| Compound | Symmetry | System | Method | Remark | Result |
|---|---|---|---|---|---|
| AgCuSnTe$_3$ | P2$_1$/m, No. 11 | - | r2SCAN+rVV10 | - | calculated band gap 0.0 eV |
| monoclinic GeAs | - | - | r2SCAN+rVV10 | no self-trapped carrier was found | electron self-trapping energy 0.00 eV; self-trapping energy of an electron on a metal or metalloid 0.00 eV |
| ZnAl$_2$O$_4$ spinel(100) | Fd$\bar{3}$m, No. 227 | another cut | r2SCAN | may be polar | surface energy 2.3 J/m2 |
| YScO$_3$ | Pnma, No. 62 | - | derived from HSE06, and from the study of self-trapping (r2SCAN, with the carrier's self-interaction removed), with any spin-orbit correction | - | calculated band gap, with any spin-orbit shift, less the depth of the self-trapped hole's level 4.50 eV |
| Hf5Hg3 | P4/mmm | - | r2SCAN | - | net magnetic moment 0.0 μB/atom |
| Sc$_8$Ni$_2$Ru(010) | C2/m, No. 12 | no spin | r2SCAN | - | surface energy 1.5 J/m2 |
| ErIrGa(112) | Pnma, No. 62 | - | r2SCAN | - | work function 3.8 eV |
| Co$_7$Ga$_3$ | C2/m, No. 12 | Cl in an interstitial position (Cl$_{\mathrm{i}}$) | r2SCAN | - | binding energy of one added Cl atom -4.32 eV; volume that one added Cl atom takes up 22.0 Å³; change of the cell's net moment with one Cl atom added -0.56 μB |